Computed values

- amorphous InGaZnO₄ quenched at 270 K/ps, O atom (bonded to 1 In, 2 Ga and 1 Zn; 3.21 Å from the defect) at an O vacancy (charge 0; the missing O was bonded to 1 In and 2 Zn; nearest metals Zn at 1.4 Å, In at 1.7 Å, Zn at 1.8 Å, In at 3.2 Å and Zn at 3.5 Å): LAK on r2SCAN geometries (remark: such values missed their lab check; a learned potential made the glass; the structure isn't a minimum in HSE06) ¹⁷O quadrupole coupling C_Q (eQV_zz/h) 2.35 MHz